compound	space group	functional	theoretical band gap [eV]
TaNb2AsO10	Amm2	DFT-HSE06	4.43